Simulation summary

1. AlSnAsO6 (P-31c): r²SCAN effective mass of conduction electrons within the a–b plane 0.30 m_e, electron mass parallel to the c-axis 0.28 m_e
2. Ni2CuIn (Pmmn): r²SCAN theoretical band gap 0.00 eV
3. TiV5Sn2 (P-4m2): r²SCAN ωp 1.60 eV, rms band velocity at the Fermi level 1.80 ×10⁵ m/s, λ × ρ0 37.7 ×10⁻¹⁶ Ω m², minimum plasma frequency 1.53 eV, Drude plasma energy (maximum over directions) 1.73 eV, ρλ product along the best axis 35.1 ×10⁻¹⁶ Ω m²
4. CaCrO(AsO4) (P212121): r2SCAN+U nearest-neighbour As–O distance 1.68 Å, nearest-neighbour Cr–O distance 1.93 Å, nearest-neighbour Ca–O distance 2.26 Å
5. Se (P2_12_12_1): r2SCAN+rVV10 shifted to the HSE06 gap RI (long-wavelength limit) 2.61, optical permittivity ε_opt 6.83, n(589 nm) 3.02, optical birefringence (λ → ∞) 0.061, refractive-index anisotropy at 589 nm 0.119, energy at which direct absorption first reaches 1 per micrometre 2.35 eV; vs observed: Se (amorphous): electronic permittivity 6.6 (298 K); Se (amorphous, glassy): refractive index 2.87 (at 630 nm); Se (trigonal, P3121): size of the birefringence 1.04
6. CaPd2Sn2 (P4/nmm): r²SCAN ρλ along the worst axis 33.1 ×10⁻¹⁶ Ω m²
7. Mg5Cu6Zn (Immm): r²SCAN occupation n_3d per Cu atom 9.9, centre of gravity of the occupied Cu 3d states with respect to the Fermi energy -3.24 eV, occupation n_3d per Zn atom 10, centre of gravity of the occupied Zn 3d states with respect to the Fermi energy -7.52 eV
8. Tl3BiSc2Se6 (C2/m): r2SCAN+rVV10 average atomic basin volume of thallium from Bader analysis 29.6 Å^3, average atomic basin volume of bismuth from Bader analysis 23.0 Å^3, average atomic basin volume of scandium from Bader analysis 11.1 Å^3, average atomic basin volume of selenium from Bader analysis 31.6 Å^3
9. Mg2NiIrGe2 (Ibam): r²SCAN volume-normalised absorption cross-section of a small spherical particle in water over 400–700 nm 20 μm²/μm³, volume-normalised absorption cross-section of a small spherical particle in water over 700–1350 nm 8.4 μm²/μm³
10. Fr2KScBr6 (Fm-3m): r2SCAN+rVV10 shifted to the HSE06 gap RI (long-wavelength limit) 1.76, optical permittivity ε_opt 3.11, n(589 nm) 1.80, Abbe number Vd 29, energy at which direct absorption first reaches 1 per micrometre 4.89 eV, theoretical energy difference ΔE (absorption onset minus band gap) 0.20 eV
11. TaV2O6 (P1): r2SCAN+U occupation n_5d per Ta atom 2.3, barycentre of the filled part of the Ta 5d band referenced to the valence band edge Ev -5.40 eV, occupation n_3d per V atom 3.0, barycentre of the filled part of the V 3d band referenced to the valence band edge Ev -3.05 eV, occupation n_2p per O atom 4.9, barycentre of the filled part of the O 2p band referenced to the valence band edge Ev -4.31 eV
12. Zr3GaC2 (P63/mmc): r²SCAN average atomic basin volume of zirconium from Bader analysis 13.1 Å^3, average atomic basin volume of gallium from Bader analysis 25.5 Å^3, average atomic basin volume of carbon from Bader analysis 14.7 Å^3